DFT results

formula; case; method; remark; isotropic hyperfine coupling to arsenic-75 [MHz]; ⁷⁵As anisotropic HFCC (A∥ − A_iso)/2 [MHz]
cubic gallium(III) arsenide; point defect Mn_{Ga}, charge 0, spin 2, about C3v symmetry, nucleus: As with 4 Ga at 2.44 to 2.45 Å, 6.21 Å from the atom with the most spin, mean of 6 alike; PBEsol on HSE06 geometries; "the isotropic part lacks core polarization; in a test radical the isotropic part was over 25% off the all-electron value"; 7.43; 0.76